[r2SCAN+U] Sr2LaWO6 [C2/m] (remark: has imaginary modes): minimum phonon frequency (negative if imaginary) = -69 cm-1, upper limit of the phonon spectrum = 770 cm-1
[r2SCAN+rVV10] Ba2MgBiAs [Cmc2_1]: 1D u_rms(Ba) at 298 K = 0.114 Å, 1D u_rms(Mg) at 298 K = 0.116 Å, 1D u_rms(Bi) at 298 K = 0.105 Å, 1D u_rms(As) at 298 K = 0.109 Å
[r2SCAN+rVV10 and r2SCAN] MgGa2Te2Se2 [P1] (remark: signs depend on the cell's orientation): e31 component of the piezoelectric stress tensor = -0.01 C/m2, e32 component of the piezoelectric stress tensor = 0.01 C/m2, e33 component of the piezoelectric stress tensor = 0.00 C/m2, e34 component of the piezoelectric stress tensor = 0.05 C/m2, e35 component of the piezoelectric stress tensor = 0.02 C/m2, e36 component of the piezoelectric stress tensor = -0.14 C/m2
[r2SCAN + SOC] FeB-type HfSi [Pnma] (remark: The undoped crystal's own electrons and holes change the coefficient by 10 μV/K or more up to 10²¹ per cm³ at 300 K, up to 10²¹ at 600 K and up to 10²¹ at 900 K, and the second set's often at heavier doping and lower temperature too. Those values, of which some even have their sign reversed, hang on the overlap, and on giving electrons and holes the same relaxation time. HSE06 gives these bands no gap): undoped electrical conductivity over relaxation time at 300 K = 120 ×10¹⁸ per Ω m s, undoped electrical conductivity over relaxation time at 600 K = 120 ×10¹⁸ per Ω m s, undoped electrical conductivity over relaxation time at 900 K = 130 ×10¹⁸ per Ω m s
[r²SCAN] ordered LaGa0.5Al0.5O3 [C2/m], at T = 600 K: κ_L = 2.9 W/m·K, lattice thermal conductivity κ_l in the absence of isotopic disorder = 2.9 W/m·K, polycrystalline lattice thermal conductivity (100 nm grain size) = 2.7 W/m·K, thermal diffusivity of the lattice = 0.85 mm²/s, C_V/V = 3.41 MJ/(m³ K), heat-capacity-weighted mean anharmonic linewidth relative to frequency (%) = 6.8
[r²SCAN] Y2AlSi2 [Immm] (remark: without LO-TO splitting): highest Γ-point phonon frequency = 367 cm-1
[r2SCAN+rVV10] C6H14Cl4N4 [Pnnm]: average on-site IFC (C) = 802 N/m, average on-site IFC (H) = 227 N/m, average on-site IFC (N) = 910 N/m, average on-site IFC (Cl) = 46 N/m
[HSE06 + SOC] La6MoO12 [R-3], n-type carriers (remark: The electrons are so heavy that they may hop rather than move in bands, which the calculation assumes): Seebeck coefficient at 300 K and a carrier concentration of 1e+18 cm⁻³ = -753 μV/K, Seebeck coefficient at 300 K and a carrier concentration of 1e+19 cm⁻³ = -554 μV/K, Seebeck coefficient at 300 K and a carrier concentration of 1e+20 cm⁻³ = -355 μV/K, Seebeck coefficient at 300 K and a carrier concentration of 1e+21 cm⁻³ = -149 μV/K
[r²SCAN] Ba3Sc2MoO9 [P-3m1], at 300 K: median phonon MFP for thermal transport = 22 nm, median group velocity of heat-carrying phonons = 3.0 km/s, median τ_ph (heat carriers) = 6.1 ps
[r2SCAN+rVV10] TlBa3US6 [R-3c], at T = 300 K: percentage ratio of third-order to harmonic forces under classical thermal sampling = 18, four-phonon share of heat-carrying phonon scattering in per cent = 7, 100 × κ_C/(κ_P + κ_C) = 17
[r²SCAN] Cu7Ag [Fm-3m], at T = 300 K (remark: metallic, and in good metals electrons carry most of the heat; the lattice part leaves out scattering by electrons, so may be too high): κ_e (Wiedemann–Franz, 300 K) = 340 W/m·K, κ_L = 4.6 W/m·K, lattice thermal conductivity κ_l in the absence of isotopic disorder = 4.7 W/m·K, polycrystalline lattice thermal conductivity (100 nm grain size) = 4.0 W/m·K, thermal diffusivity of the lattice = 1.4 mm²/s, C_V/V = 3.22 MJ/(m³ K), heat-capacity-weighted mean anharmonic linewidth relative to frequency (%) = 2.4
[r2SCAN + SOC] GeAs4Se8 [F-43m], p-type conduction (remark: The undoped crystal's own electrons and holes change the coefficient by 10 μV/K or more up to 10¹⁸ per cm³ at 600 K and up to 10¹⁹ at 900 K, and the second set's often at heavier doping and lower temperature too. Those values, of which some even have their sign reversed, hang on the gap, and on giving electrons and holes the same relaxation time. r2SCAN usually makes a gap too narrow. HSE06 gives these bands a gap of 0.85 eV): Seebeck coefficient at 900 K and a carrier concentration of 1e+18 cm⁻³ = -135 μV/K, Seebeck coefficient at 900 K and a carrier concentration of 1e+19 cm⁻³ = 160 μV/K, Seebeck coefficient at 900 K and a carrier concentration of 1e+20 cm⁻³ = 324 μV/K, Seebeck coefficient at 900 K and a carrier concentration of 1e+21 cm⁻³ = 145 μV/K
[r²SCAN] K2Pd3S4 [Fddd], at T = 300 K: median group velocity of heat-carrying phonons along the direction of lowest thermal conductivity = 1.2 km/s, median phonon lifetime (heat-carrying modes, minimum-κ direction) = 10 ps
[r²SCAN] Y2SeF4 [R-3m]: vibrational frequency with the highest IR intensity = 189 cm-1, intensity of the strongest infrared line = 1167 km/mol, IR intensity summed over all modes = 2731 km/mol, highest polar longitudinal optical phonon frequency = 469 cm-1
[r2SCAN+rVV10] GeTeSe [C2/m]: phonon contribution to the Helmholtz free energy (T = 50 K) = 23 meV/atom, phonon contribution to the Helmholtz free energy (T = 100 K) = 15 meV/atom, phonon contribution to the Helmholtz free energy (T = 200 K) = -12 meV/atom, phonon contribution to the Helmholtz free energy (T = 298 K) = -51 meV/atom, phonon contribution to the Helmholtz free energy (T = 600 K) = -214 meV/atom, phonon contribution to the Helmholtz free energy (T = 1000 K) = -490 meV/atom
[HSE] BaSrCaWO6 [Cm]: electronic contribution to the dielectric constant = 3.88, refractive index = 1.97, n_max − n_min = 0.005, below-bandgap Fresnel reflectance = 0.107, electronic part of the polarisability (α_el) = 16.8 Å³ per formula unit